Calculated properties

Formula & Symmetry & System & Method & Isotropic ¹³C hyperfine coupling constant [MHz] & b(¹³C) (where A∥ = a + 2b) [MHz] & Site spin magnetisation (Voronoi-cell integration) [electrons] \\
\hline
cubic C & Fd-3m & substitutional Re atom, charge 0, spin 1/2, about D2d symmetry, nucleus: C with 3 C at 1.51 Å and 1 Re at 1.85 Å, 1.85 Å from the atom with the most spin, mean of 4 alike & PBEsol on HSE06 geometries & -11.1 & 0.81 & 0.023 \\